rev-vdW-DF2//r²SCAN+rVV10 gives the reaction [C2H5O]* + MoCl5 → Cl* + [C2H5O]MoCl4 at a full inhibitor layer of ethanol (bound by EtOH + OH* → C2H5O* + H2O; 5.9 per nm²) on non-crystalline HfO$_{2}$ with 6.7 surface OH groups per square nanometer (supercell area of 1.19 nm²) (remark: not checked against measurements; one patch of a glass that a learned potential made) a reaction energy (from the separated reactants to the adsorbed products) of -1.27 eV and a reaction energy (from the separated reactants to the separated products) of -0.51 eV.